Task: estimate the DFT (LDA) result for HfZrRh2P2 (R3m).
Answer: formation energy -1.08 eV/atom

Q: What does PET-MAD-S 1.6 (machine-learned potential) give for NbVC (Cmmm)?
A: The formation energy is -0.54 eV/atom.